triclinic BiSbS₂Br₂ [P1̄, No. 2] by PET-OMAD-S+D3(BJ) (machine-learned potential) => ΔH_f -0.70 eV per atom
tetragonal Ti₃In₂Al [P4/mmm, No. 123] by HSE06 => ΔH_f -0.30 eV per atom
monoclinic In₂AlGaN₂Sb₂ [Pm, No. 6] by r2SCAN+D4 => ΔH_f -0.13 eV per atom
CsNaH2I4 [I422] by PBEsol => ΔH_f -0.83 eV per atom
trigonal TiNb₂Ru₂N₅ [P3m1, No. 156] by r2SCAN+SOC => ΔH_f -0.47 eV per atom
tetragonal SrMg₂PAs [I4mm, No. 107] by r2SCAN => ΔH_f -1.02 eV per atom
tetragonal Au₃PtGa₄ [P4/mmm, No. 123] by LDA (remark: doubtful: it includes the strain energy of another functional's geometry) => ΔH_f -0.16 eV per atom
tetragonal BaAg₂Si₂ [I4/mmm, No. 139] by PET-OMAD-S (machine-learned potential) => ΔH_f -0.30 eV per atom
monoclinic VOCl₂Br [C2/m, No. 12] by rVV10 => ΔH_f -1.54 eV per atom
orthorhombic W₂VSi₆ [Fmmm, No. 69] by r2SCAN+SOC => ΔH_f -0.33 eV per atom
ZnHfO3 [R-3] by SCAN+rVV10 (remark: doubtful: the cell isn't fully relaxed) => ΔH_f -2.94 eV per atom
tetragonal Rh₂IrAl₃ [P4/mmm, No. 123] by optB88-vdW => ΔH_f -1.04 eV per atom
orthorhombic Na₂ZnCl₄ [Cmmm, No. 65] by LAK => ΔH_f -1.86 eV per atom
Zr3TiTe8 [R-3m] by r2SCAN (remark: doubtful: it includes the strain energy of another functional's geometry) => ΔH_f -0.99 eV per atom
tetragonal BaSr₂MgO [P4/mmm, No. 123] by SevenNet-0 (machine-learned potential) => ΔH_f -1.11 eV per atom
Li4CaAs2 [R-3m] by optB88-vdW => ΔH_f -0.96 eV per atom